crystal, space group, method, rigidity modulus [GPa], E [GPa], lateral contraction ratio ν, density [g/cm^3], hydrostatic bulk modulus [GPa], universal anisotropy index A^U, expt.
Mg4Pt15Zn, P4/mmm, r²SCAN, 84.1, 223, 0.32, 17, 211, 0.58, -
In7AlAs8, F-43m, r²SCAN+rVV10, 30.1, 77.6, 0.29, 5.42, 62.0, 0.67, -
orthorhombic GeS2, Fdd2, r²SCAN+rVV10, 14.6, 36.1, 0.24, 2.99, 20.3, 2.0, "density 2.94 g/cm³ (orthorhombic, single crystal); GeS2 (amorphous): shear modulus 8.9 GPa, Young's modulus 20 GPa, bulk modulus 13.5 GPa"
AgCu2InS4, I-42m, r²SCAN, 14.9, 41.9, 0.41, 4.83, 74.9, 2.4, -